DFT results

ωB97M-V//ωB97X-D3(BJ) run on gas-phase dissociative electron attachment e⁻ + GeMe3I → GeMe3⁻ + I (remark: not checked against measurements) finished: minimum energy thermochemically required for the reaction at 0 K = 1.90 eV
ωB97M-V//ωB97X-D3(BJ) run on gas-phase ion-pair formation e⁻ + AlH2(OiPr) → AlH(OiPr)⁺ + H⁻ + e⁻ (remark: not checked against measurements) finished: minimum energy thermochemically required for the reaction at 0 K = 9.44 eV